With ωB97M-V//ωB97X-D3(BJ), we obtain for gaseous Ti(CF3)4 (name: tetrakis(trifluoromethyl)titanium) (remark: DFT may falsely share the charge between the ion's pieces) an energy change of the cation on relaxation from the neutral geometry (cation consists of weakly bound fragments) of -7.67 eV.